Calculated properties

GGA-PBEsol gives a substitutional platinum dopant (Pt_Sn) in α-Sn (1-in-32 replacement) a density of states within about 0.4 eV of the Fermi level of 0.259 states/eV per atom.